Computed values

Crystal	System	Functional	Remark	Initial-state O 1s binding-energy shift (relative to its element's mean in the defect-free film) [eV]	Initial-state O 1s binding-energy shift (relative to the same atom without the defect) [eV]
amorphous InGaZnO4 with a low mass density of 4.75 g cm⁻³	O atom (bonded to 1 In, 1 Ga and 2 Zn; 2.68 Å from the defect) at interstitial H (charge -1; as a hydroxyl; nearest metals In at 2.5 Å, Zn at 2.5 Å, In at 2.8 Å, Ga at 2.9 Å and In at 3.0 Å)	DFT (r2SCAN)	not checked against measurements; a learned potential made the glass; metals trap two of the electrons, and in HSE06 such forms are almost never as stable as charge +1; without the cell's charged background, about 0.2 eV higher per unit of positive charge; with the core hole its sign may differ	0.32	-0.39
amorphous ternary oxide containing gallium and zinc in a mole ratio of 5 to 1	O atom (bonded to 4 Ga; 3.57 Å from the defect) at an O vacancy (charge +2; the missing O was bonded to 2 Ga and 2 Zn; nearest metals Ga at 2.2 Å, Ga at 2.4 Å, Zn at 2.5 Å, Zn at 2.7 Å and Ga at 3.0 Å)	DFT (r2SCAN)	not checked against measurements; a learned potential made the glass; includes a lasting rearrangement of the glass; without the cell's charged background, about 0.2 eV higher per unit of positive charge; with the core hole its sign may differ	0.55	0.23
amorphous 3:1:2 indium-gallium-zinc oxide	O atom (bonded to 2 In and 1 Zn; to 3 In and 1 Zn without the defect; 2.57 Å from the defect) at an O vacancy holding one H (charge -1; as H on metal; the missing O was bonded to 2 In and 1 Ga; nearest metals Ga at 1.8 Å, In at 2.2 Å, In at 2.4 Å, Ga at 3.4 Å and Zn at 3.5 Å)	DFT (r2SCAN)	not checked against measurements; a learned potential made the glass; it may ionize in a larger cell; metals trap two of the electrons, and in HSE06 such forms are almost never as stable as charge +1; without the cell's charged background, about 0.2 eV higher per unit of positive charge; with the core hole its sign may differ	-0.79	-0.08
amorphous 5:1:3 indium-gallium-zinc oxide	O atom (bonded to 3 In and 1 Zn; 2.83 Å from the defect) at an O vacancy holding one H (charge +1; as H on metal; the missing O was bonded to 3 In and 1 Zn; nearest metals In at 2.0 Å, In at 2.2 Å, Zn at 2.2 Å, In at 2.7 Å and In at 3.5 Å)	DFT (r2SCAN)	not checked against measurements; a learned potential made the glass; without the cell's charged background, about 0.2 eV higher per unit of positive charge; with the core hole its sign may differ	0.13	-0.04
amorphous In-Ga-Zn oxide (In:Ga:Zn = 2:3:1)	O atom (bonded to 2 Ga and 2 Zn; to 1 In, 2 Ga and 1 Zn without the defect; 1.84 Å from the defect) at an O vacancy holding one H (charge -1; as H on metal; the missing O was bonded to 1 In, 2 Ga and 1 Zn; nearest metals Zn at 1.5 Å, Ga at 1.8 Å, Ga at 2.1 Å, Zn at 2.6 Å and In at 3.6 Å)	DFT (r2SCAN)	not checked against measurements; a learned potential made the glass; metals trap two of the electrons, and in HSE06 such forms are almost never as stable as charge +1; without the cell's charged background, about 0.2 eV higher per unit of positive charge; with the core hole its sign may differ	0.10	0.01
amorphous In-Ga-Zn oxide (In:Ga:Zn = 1:1:4)	O atom (bonded to 1 Ga and 3 Zn; 2.81 Å from the defect) at an O vacancy holding one H (charge -1; as H on metal; the missing O was bonded to 4 Zn; nearest metals Zn at 1.1 Å, Zn at 1.6 Å, Zn at 2.2 Å, Zn at 3.2 Å and Zn at 3.3 Å)	DFT (r2SCAN)	not checked against measurements; a learned potential made the glass; metals trap two of the electrons, and in HSE06 such forms are almost never as stable as charge +1; includes a lasting rearrangement of the glass; without the cell's charged background, about 0.2 eV higher per unit of positive charge; with the core hole its sign may differ	0.20	0.14
amorphous In-Ga-Zn oxide (In:Ga:Zn = 2:1:2)	O atom (bonded to 1 In and 3 Zn; 2.50 Å from the defect) at an O vacancy (charge +2; the missing O was bonded to 2 In and 1 Zn; nearest metals In at 2.1 Å, In at 2.4 Å, Zn at 2.7 Å, Ga at 3.1 Å and Zn at 3.4 Å)	DFT (r2SCAN)	not checked against measurements; a learned potential made the glass; without the cell's charged background, about 0.2 eV higher per unit of positive charge; with the core hole its sign may differ	0.45	0.53
glassy Ga2O3	O atom (bonded to 3 Ga; 2.85 Å from the defect) at an O vacancy holding two H (charge +2; as one H on metal and a hydroxyl; the missing O was bonded to 3 Ga; nearest metals Ga at 1.8 Å, Ga at 1.9 Å, Ga at 2.2 Å, Ga at 2.8 Å and Ga at 2.9 Å)	DFT (r2SCAN)	not checked against measurements; a learned potential made the glass; without the cell's charged background, about 0.2 eV higher per unit of positive charge; with the core hole its sign may differ	0.95	0.42